Calculated properties

Task: estimate the optB88-vdW result for W2STe2Se (Cm).
Answer: ΔH_mix relative to W2STe3 (P3m1) and W2SSe3 (P3m1) 7.222 meV/atom

Q: What does vdW-DF2 give for Ar (Pm-3n) (remark: doubtful: the pseudopotential, basis or grid may have caused an error)?
A: The lowest zone-center optical phonon frequency (negative if imaginary) is -56.67 cm-1.